TiN(111), with a full layer of O in the places of the next N, and H on one O in three, carrying the product of Ru(chd)(CO)3 → Ru(chd)(CO)2* + CO, reaction Ru(chd)(CO)2* + H2 → Ru(chd)(CO)2(H2) (which leaves the surface), 0.93 nm² cell by r²SCAN+rVV10 → Ru-H distance at the transition state (a bond that the reaction forms) 2.72 Å, Ru-O distance at the transition state (a bond that the reaction breaks) 3.57 Å, lower bound on the transition state's imaginary frequency 139 cm-1, zero-point correction to the transition-state energy (relative to the separated reactants) 0.08 eV
hydroxylated monoclinic ZrO2(-111), with 4.5 bridging OH per nm², carrying the product of Ru(dmbd)(CO)3 → Ru(dmbd)(CO)2* + CO, reaction Ru(dmbd)(CO)2* + H2 → Ru(dmbd)(CO)2(H2) (which leaves the surface), 1.33 nm² cell by r²SCAN+rVV10 → Ru-H distance at the transition state (a bond that the reaction forms) 2.20 Å, Ru-O distance at the transition state (a bond that the reaction breaks) 3.10 Å, lower bound on the transition state's imaginary frequency 135 cm-1, zero-point correction to the transition-state energy (relative to the separated reactants) 0.03 eV
amorphous HfO2 with 6.7 OH per nm², carrying the product of Ru(dmbd)(CO)3 → Ru(dmbd)(CO)2* + CO, reaction Ru(dmbd)(CO)2* + H2 → Ru(dmbd)(CO)(H2)* + CO, 1.19 nm² cell by r²SCAN+rVV10 (remark: one patch of a glass that a learned potential made; the precursor's own reaction is doubtful) → Ru-H distance at the transition state (a bond that the reaction forms) 2.39 Å, Ru-C distance at the transition state (a bond that the reaction breaks) 2.78 Å, lower bound on the transition state's imaginary frequency 213 cm-1